compound; symmetry; system; functional; remark; total magnetic moment per atom [Bohr magnetons per atom]
BaCrF6; R-3m; +0.5% isotropic strain within the (0001) plane; PBEsol; -; 0.2
ordered Mg0.5Hg0.5MnTe2; Pm; -; r2SCAN; not the ground state; 1.2
Sm3CoSn; Pm-3m; -; PBEsol; doubtful; 3.4
NaCeS2; R-3m; -; MVS; -; 0.2
vanadium ditelluride; P-3m1; -; r2SCAN+SOC; -; 0.4
CdCoNiPb; F-43m; -; LDA; -; 0.1
Li2CrOBr5; Cm; -; r2SCAN; -; 0.1
LaCo2Si2; I4/mmm; same cell size and shape as LaOs2Si2; PBEsol+SOC; -; 0.3
RuPt3Ni2; P3m1; same cell size and shape as RuCo3Ni2; r2SCAN; -; 0.3
Ti3Zn2Cd; Cmmm; -; PBEsol+SOC; -; 0.2
CrC2; P6/mmm; same cell size and shape as CrB2; LDA; -; 0.5
PrCoSi; P4/nmm; -; MS-B86bl; 4f moments left out; 0.1
Ni6FeSb; Cmmm; -; r2SCAN; -; 0.7
hexagonal gadolinium oxysulfide; -; -; WC; -; 2.8
ordered Y2Co2In0.5Ga0.5; C2/m; -; WC; -; 0.2
LuScTiCo3; C2/m; -; vdW-DF; -; 0.2